DFT results

Task: estimate the r2SCAN meta-GGA result for Sn migration by the interstitial mechanism in W2C (space group P-31m).
Answer: Bader charge of Sn (at the transition state) 0.04 e, magnetic moment of Sn (at the transition state) 0 μB, relaxation volume (at the transition state) 24.2 Å³, shortest Sn-W distance (at the transition state) 2.49 Å and shortest Sn-C distance (at the transition state) 2.53 Å

Q: What does r²SCAN on HSE06 geometries give for a defect pair of nitrogen replacing oxygen and nitrogen replacing oxygen in B1 magnesia (charge +3, spin 1/2, about C2v symmetry, nucleus: O with 6 Mg at 2.08 to 2.20 Å, 3.03 Å from the atom with the most spin, mean of 4 alike) (remark: in a test radical the isotropic part was over 25% off the all-electron value)?
A: The isotropic ¹⁷O hyperfine coupling a is -4.22 MHz and the axial ¹⁷O hyperfine coupling b (A∥ = a + 2b) is -1.67 MHz.

Q: What does HISS give for nitrogen replacing oxygen in rhombohedral perovskite lanthanum aluminum oxide (spin magnetic moments of 1 and 2 μB in charge states +2 and +1, respectively, metastable in charge state +1) (remark: one charge is never the lowest (negative U))?
A: The mass-weighted displacement ΔQ between the charge states (+2/+1) is 4.62 amu^½ Å and the largest displacement of an atom between the charge states (+2/+1) is 0.43 Å.

Task: estimate the HSE06 hybrid DFT result for a defect pair of lanthanum replacing zirconium and niobium replacing zirconium in m-zirconium oxide (charge -1, spin 1/2, about C1 symmetry, nucleus: O with 3 Zr at 2.08 to 2.35 Å, 1 Nb at 2.25 Å and 1 O at 2.39 Å, 2.25 Å from the atom with the most spin).
Answer: isotropic ¹⁷O hyperfine coupling a 0.06 MHz, axial ¹⁷O hyperfine coupling b (A∥ = a + 2b) -3.03 MHz, net spin on the atom (in its Voronoi cell) 0.027 electrons and net p spin on the atom (in its PAW sphere) 0.005 electrons